Computed values

We ran PBEsol on neutral interstitial Ge (Ge_i) in Ba3 Ge4 (space group #65) (28-atom supercell) and found that its theoretical gap between filled and empty levels is 0.000 eV.
When Nb4 Ta5 (space group #69) is calculated with HSE06, the volume is 18.0 Å³/atom.
When the (0001) surface of MgAg3Ga3 (space group R-3) (10.4 Å film) is calculated with HSE06, the theoretical band gap is 0.00 eV.
We ran mBEEF on the (100) surface of Ba2Ca2SbBiS (space group I4mm) (5.2 Å film) and found that its theoretical smallest direct gap is 1.455 eV.
We ran PET-MAD-S 1.6 (machine-learned potential) on a neutral As vacancy (site 4 of 5) in In7GaAs7Sb (space group Cm) (32-atom cell, from the pure elements) and found that its formation energy is 2.61 eV.
We ran r2SCAN on neutral interstitial Ca (Ca_i) in Ca4 Mg1 S5 (space group #71) (30-atom supercell) and found that its largest shift of a host atom is 2.397 Å.
We ran r²SCAN+D4 on Br6 K1 Rb5 (space group #8) and found that its highest zone-centre vibration of the computed cell is 118.7 cm⁻¹ and its energy of mixing from RbBr and KBr in the R3m structure is 0.656 meV/atom.
When a (11-20) slab of Au1 Ni1 Sb1 Sn1 (thickness: approx. 10 Å, indexing: ordered cell, substitution: Pb for outermost Sn) is calculated with HSEsol, the density of states within about 0.2 eV of the Fermi level is 0.368 states/eV per atom.